Q: What does r²SCAN ΔSCF on r²SCAN+rVV10 geometries give for a surface Hf atom (bonded to 4 O and 2 F, and to F of the adsorbate; 1.0 Å below the adsorbate-free surface's top heavy atom) beside reacted ClF3 (split into ClF2 (on O) and F (on Hf)) on fluorinated monoclinic HfO2(001), with 7.6 bridging F per nm² (coverage 0.95 per nm²) (remark: its lab check passed, but had no case like this; one of several forms of this termination; the surface is metastable, as it has a lower form; its calibration, in a metal, may not carry over; other products may be lower; less sure for a transition metal in a compound)?
A: The EB(Hf 4f7/2) (adsorbate-free surface E_vac = 0, calibrated to one experimental line) is 22.95 eV.